| compound | space group | system | theory | remark | result |
|---|---|---|---|---|---|
| AlGaN3Y | Cm | - | PBE | - | cell parameter a 5.856 Å; b-axis length 10.25 Å; c 5.228 Å; angle β between the conventional lattice vectors a and c 90.09 ° |
| monoclinic tricobalt tetraselenide | - | (001) facet, 15.8 Å thick layer | PBEsol | - | γ_surf 1.28 J/m^2 |
| HfSe4Sn | C2/m | two-dimensional structure, 2L | LDA | - | electron work function 6.06 eV |
| SnGeO4 | Cmmm | (010) surface, 13.1 Å film | HSE06@PBE | - | valence band maximum below the vacuum level 8.80 eV |
| half-Heusler FeSbV | - | (110) facet, 10.1 Å thick layer | PBE | doubtful | electron work function 4.22 eV |
| GaInSeTe | - | two-dimensional structure | PBE | - | cell parameter a 4.101 Å; distance between the outermost atomic planes 5.195 Å |
| AuMnZn2 | P4/mmm | (110) facet, 3.9 Å thick layer | PBEsol | - | theoretical E_g 0.00 eV |
| Si4TaTi3 | Pmmm | - | PBE | - | density of electronic states g(E) within roughly 0.4 eV on either side of the Fermi level 0.581 states/eV per atom |